First-principles data

amorphous In-Ga-Zn oxide (In:Ga:Zn = 1:4:1), Ga atom (bonded to 4 O; 3.93 Å from the defect) at an O vacancy (charge +2; the missing O was bonded to 2 Ga and 1 Zn; nearest metals Ga at 1.9 Å, Zn at 2.1 Å, Ga at 2.6 Å, Ga at 3.4 Å and Ga at 3.4 Å) / r2SCAN meta-GGA (remark: such values missed their lab check; a learned potential made the glass; includes a lasting rearrangement of the glass) / ⁷¹Ga QCC (C_Q) 17.8 MHz / electric-field-gradient (EFG) asymmetry η 0.65
amorphous indium gallium oxide with an atomic In:Ga ratio of 1:1, Ga atom (bonded to 4 O; 2.67 Å from the defect) at an O vacancy with one H 2.6 Å away (charge -1; as H on metal; the missing O was bonded to 2 In and 1 Ga; the metals nearest to the vacant site are Ga at 1.6 Å, In at 1.9 Å, In at 2.0 Å, Ga at 3.6 Å and In at 3.7 Å) / LAK on r2SCAN geometries (remark: such values missed their lab check; a learned potential made the glass; metals trap two of the electrons, and in HSE06 such forms are almost never as stable as charge +1) / ⁷¹Ga QCC (C_Q) -22.1 MHz
amorphous Ga-Zn oxide (Ga:Zn = 5:1), Ga atom (bonded to 5 O; 3.46 Å from the defect) at an O vacancy holding one H (charge -1; as H on metal; the missing O was bonded to 3 Ga; nearest metals Ga at 1.8 Å, Ga at 1.8 Å, Ga at 2.5 Å, Ga at 3.4 Å and Ga at 3.7 Å) / HSE06 on r2SCAN geometries (remark: such values missed their lab check; a learned potential made the glass; metals trap two of the electrons) / ⁷¹Ga QCC (C_Q) -12.6 MHz
a-InGaZnO (In:Ga:Zn = 2:3:1), Ga atom (neighbours O at 1.80, 1.87, 1.87 and 1.88 Å; nearest metal Ga at 3.15 Å; 2.41 Å from the defect) at interstitial H (charge +1; as a hydroxyl; nearest metals Zn at 2.3 Å, Zn at 2.4 Å, Ga at 2.4 Å, Ga at 2.5 Å and In at 3.0 Å) / r2SCAN meta-GGA (remark: such values missed their lab check; a learned potential made the glass; the sign means little, as η is near 1) / ⁷¹Ga QCC (C_Q) -19.9 MHz / electric-field-gradient (EFG) asymmetry η 0.96